DFT results

amorphous In-Ga-Zn-O (In:Ga:Zn = 2:1:3), O atom (neighbours Zn at 1.94 Å (which has 5 O), Zn at 2.01 Å (4 O), In at 2.21 Å (6 O), In at 2.21 Å (5 O); 3.73 Å from the defect) at an O vacancy (charge 0; the missing O was bonded to 1 Ga and 3 Zn; nearest metals Ga at 1.6 Å, Zn at 1.7 Å, Zn at 1.9 Å, Zn at 2.4 Å and Zn at 3.4 Å), 1 eV broadening, energies calibrated against the measured ZnO peak by r2SCAN with half a core hole (remark: such values missed their lab check; a learned potential made the glass) => E_onset (O K-edge, σ = 0.25 Mb) 531.44 eV, O K-edge XAS intensity-weighted average energy (IWAE, 528–548 eV) 538.45 eV, energy of the 1st of 3 peaks in the oxygen K-edge X-ray absorption spectrum 533.5 eV, O K-edge absorption peak energy (2nd of 3 peaks) 537.8 eV, position of the 3rd of 3 oxygen K-edge X-ray absorption peaks 544.5 eV
amorphous Ga-Zn oxide (Ga:Zn = 5:1), O atom (neighbours Ga at 1.80 Å (which has 4 O), Ga at 1.86 Å (6 O), Ga at 2.33 Å (5 O); 3.69 Å from the defect) at an O vacancy (charge 0; the missing O was bonded to 3 Ga; nearest metals Ga at 1.3 Å, Ga at 1.4 Å, Ga at 3.0 Å, Ga at 3.2 Å and Ga at 3.5 Å), 1 eV broadening, energy scale calibrated to ZnO's measured peak by r2SCAN with half a core hole (remark: such values missed their lab check; a learned potential made the glass; includes a lasting rearrangement of the glass) => E_onset (O K-edge, σ = 0.25 Mb) 531.93 eV, O K-edge XAS intensity-weighted average energy (IWAE, 528–548 eV) 539.35 eV, energy of the 1st of 2 peaks in the oxygen K-edge X-ray absorption spectrum 534.2 eV, O K-edge absorption peak energy (2nd of 2 peaks) 541.5 eV
amorphous Ga-Zn oxide (Ga:Zn = 1:2), O atom (neighbours Ga at 1.84 Å (which has 4 O), Zn at 1.89 Å (4 O), Zn at 1.94 Å (4 O)), defect-free, quenched sample 5, 1 eV broadening, energy scale calibrated to ZnO's measured peak by r2SCAN with a full core hole (remark: such values missed their lab check; a learned potential made the glass) => E_onset (O K-edge, σ = 0.25 Mb) 532.34 eV, O K-edge XAS intensity-weighted average energy (IWAE, 528–548 eV) 538.51 eV, energy of the 1st of 3 peaks in the oxygen K-edge X-ray absorption spectrum 534.5 eV, O K-edge absorption peak energy (2nd of 3 peaks) 536.4 eV, position of the 3rd of 3 oxygen K-edge X-ray absorption peaks 542.6 eV
amorphous InGaZnO₄ quenched at 3 K/ps, O atom (neighbours Ga at 1.92 Å (which has 5 O), Zn at 1.97 Å (3 O), In at 2.30 Å (5 O), In at 2.37 Å (6 O); 3.67 Å from the defect) at an O vacancy (charge +2; the missing O was bonded to 1 In, 1 Ga and 1 Zn; nearest metals Zn at 2.3 Å, Zn at 2.8 Å, Ga at 3.0 Å, Ga at 3.0 Å and In at 3.2 Å), 1 eV broadening, energies calibrated against the measured ZnO peak by r2SCAN with a full core hole (remark: such values missed their lab check; a learned potential made the glass) => E_onset (O K-edge, σ = 0.25 Mb) 532.20 eV, O K-edge XAS intensity-weighted average energy (IWAE, 528–548 eV) 538.17 eV, energy of the 1st of 3 peaks in the oxygen K-edge X-ray absorption spectrum 534.3 eV, O K-edge absorption peak energy (2nd of 3 peaks) 537.6 eV, position of the 3rd of 3 oxygen K-edge X-ray absorption peaks 545.5 eV
a-In-Zn-O (cation ratio In:Zn = 1:2), O atom (neighbours Zn at 1.98 Å (which has 4 O), In at 2.06 Å (5 O), In at 2.10 Å (5 O); 2.53 Å from the defect) at an O vacancy (charge 0; the missing O was bonded to 2 In and 2 Zn; nearest metals In at 2.0 Å, Zn at 2.0 Å, Zn at 2.1 Å, In at 2.4 Å and Zn at 3.4 Å), 1 eV broadening, energies calibrated against the measured ZnO peak by r2SCAN with a full core hole (remark: such values missed their lab check; a learned potential made the glass; it may ionize in a larger cell) => E_onset (O K-edge, σ = 0.25 Mb) 530.95 eV, O K-edge XAS intensity-weighted average energy (IWAE, 528–548 eV) 538.15 eV, energy of the 1st of 3 peaks in the oxygen K-edge X-ray absorption spectrum 532.7 eV, O K-edge absorption peak energy (2nd of 3 peaks) 537.2 eV, position of the 3rd of 3 oxygen K-edge X-ray absorption peaks 542.4 eV
a-In-Ga-O (cation ratio In:Ga = 1:5), hydroxyl's O at interstitial H (charge +1) by r2SCAN with a full core hole (remark: such values missed their lab check; a learned potential made the glass; some sites include a lasting rearrangement of the glass) => O K-edge absorption onset averaged over the 9 sites bonded to 1 In and 1 Ga (0.25 Mb threshold, 1 eV broadening, calibrated to the measured ZnO peak) 533.69 eV, O K-edge absorption onset averaged over the 4 sites bonded to 1 In and 2 Ga (0.25 Mb threshold, 1 eV broadening, calibrated to the measured ZnO peak) 533.87 eV, normalized first moment of the O K-edge absorption spectrum over 528–548 eV (1 eV broadening, calibrated to the measured ZnO peak, 32-site average) 539.66 eV, centre of gravity of the oxygen K-edge X-ray absorption from 528 to 548 eV, with 1 eV broadening and the energy scale set by the measured ZnO peak, smallest of 32 site values 539.08 eV, spectral centre of mass of the O K-edge absorption (528 to 548 eV, 1 eV smearing, calibrated using the measured peak of ZnO, maximum among 32 sites) 539.95 eV, 1-standard-deviation spread in the center of gravity of the O K-edge absorption spectrum over 32 sites 0.19 eV
amorphous In-Ga-Zn-O (In:Ga:Zn = 3:1:1), O atom (neighbours Ga at 1.93 Å (which has 5 O), Zn at 2.08 Å (5 O), In at 2.18 Å (6 O), In at 2.34 Å (6 O)), defect-free quenched configuration #7, spectral broadening 1 eV, measured ZnO peak used as the energy calibration standard by r2SCAN with a full core hole (remark: such values missed their lab check; a learned potential made the glass) => E_onset (O K-edge, σ = 0.25 Mb) 531.77 eV, O K-edge XAS intensity-weighted average energy (IWAE, 528–548 eV) 538.72 eV, energy of the 1st of 5 peaks in the oxygen K-edge X-ray absorption spectrum 533.8 eV, O K-edge absorption peak energy (2nd of 5 peaks) 536.8 eV, position of the 3rd of 5 oxygen K-edge X-ray absorption peaks 539.3 eV, energy of the 4th of 5 peaks in the oxygen K-edge X-ray absorption spectrum 541.1 eV
a-Ga-Zn-O (cation ratio Ga:Zn = 1:5), O atom (neighbours Zn at 1.77 Å (which has 2 O), Zn at 1.91 Å (4 O), Zn at 1.92 Å (4 O); 3.07 Å from the defect) at an O vacancy (charge +2; the missing O was bonded to 1 Ga and 2 Zn; nearest metals Ga at 1.8 Å, Zn at 2.1 Å, Zn at 2.5 Å, Zn at 3.2 Å and Zn at 3.6 Å), 1 eV broadening, energies calibrated against the measured ZnO peak by r2SCAN with a full core hole (remark: such values missed their lab check; a learned potential made the glass) => E_onset (O K-edge, σ = 0.25 Mb) 531.23 eV, O K-edge XAS intensity-weighted average energy (IWAE, 528–548 eV) 538.85 eV, energy of the 1st of 4 peaks in the oxygen K-edge X-ray absorption spectrum 533.2 eV, O K-edge absorption peak energy (2nd of 4 peaks) 537.0 eV, position of the 3rd of 4 oxygen K-edge X-ray absorption peaks 545.2 eV, energy of the 4th of 4 peaks in the oxygen K-edge X-ray absorption spectrum 547.4 eV
a-Ga-Zn-O (cation ratio Ga:Zn = 2:1), O atom (of a hydroxyl; neighbours Zn at 1.91 Å (which has 4 O), Ga at 2.03 Å (5 O); H at 0.974 Å; 0.97 Å from the defect) at interstitial H (charge +1; as a hydroxyl; nearest metals Zn at 2.4 Å, Zn at 2.5 Å, Ga at 2.6 Å, Zn at 2.7 Å and Ga at 3.0 Å), 1 eV broadening, energies calibrated against the measured ZnO peak by LAK with a full core hole on r2SCAN geometries (remark: such values missed their lab check; a learned potential made the glass; includes a lasting rearrangement of the glass) => E_onset (O K-edge, σ = 0.25 Mb) 533.49 eV, O K-edge XAS intensity-weighted average energy (IWAE, 528–548 eV) 539.37 eV, energy of the 1st of 2 peaks in the oxygen K-edge X-ray absorption spectrum 536.6 eV, O K-edge absorption peak energy (2nd of 2 peaks) 543.5 eV
amorphous In-Ga-Zn-O (In:Ga:Zn = 2:3:1), O atom (neighbours Ga at 1.94 Å (which has 5 O), Zn at 1.99 Å (4 O), In at 2.15 Å (6 O)), defect-free quenched configuration #5, spectral broadening 1 eV, measured ZnO peak used as the energy calibration standard by LAK with a full core hole on r2SCAN geometries (remark: such values missed their lab check; a learned potential made the glass) => E_onset (O K-edge, σ = 0.25 Mb) 531.45 eV, O K-edge XAS intensity-weighted average energy (IWAE, 528–548 eV) 538.64 eV, energy of the 1st of 2 peaks in the oxygen K-edge X-ray absorption spectrum 533.9 eV, O K-edge absorption peak energy (2nd of 2 peaks) 538.4 eV
a-Ga-Zn-O (cation ratio Ga:Zn = 1:1), O atom (neighbours Ga at 1.86 Å (which has 4 O), Ga at 1.89 Å (4 O), Ga at 1.89 Å (4 O)), defect-free quenched configuration #6, spectral broadening 1 eV, measured ZnO peak used as the energy calibration standard by r2SCAN with a full core hole (remark: such values missed their lab check; a learned potential made the glass) => E_onset (O K-edge, σ = 0.25 Mb) 533.17 eV, O K-edge XAS intensity-weighted average energy (IWAE, 528–548 eV) 538.83 eV, energy of the 1st of 2 peaks in the oxygen K-edge X-ray absorption spectrum 535.5 eV, O K-edge absorption peak energy (2nd of 2 peaks) 538.0 eV
a-In-Zn-O (cation ratio In:Zn = 2:1), O atom (neighbours Zn at 2.03 Å (which has 4 O), Zn at 2.10 Å (5 O), In at 2.10 Å (5 O), In at 2.10 Å (6 O)), defect-free quenched configuration #1, spectral broadening 1 eV, measured ZnO peak used as the energy calibration standard by r2SCAN with a full core hole (remark: such values missed their lab check; a learned potential made the glass) => E_onset (O K-edge, σ = 0.25 Mb) 531.29 eV, O K-edge XAS intensity-weighted average energy (IWAE, 528–548 eV) 538.69 eV, energy of the 1st of 4 peaks in the oxygen K-edge X-ray absorption spectrum 533.1 eV, O K-edge absorption peak energy (2nd of 4 peaks) 538.0 eV, position of the 3rd of 4 oxygen K-edge X-ray absorption peaks 541.1 eV, energy of the 4th of 4 peaks in the oxygen K-edge X-ray absorption spectrum 544.2 eV